DFT results

According to revPBE+D3(BJ), the (001) surface of cubic Na3SbSe4 (I-43m) (14.8 Å film) has a VBM depth below vacuum of 5.74 eV.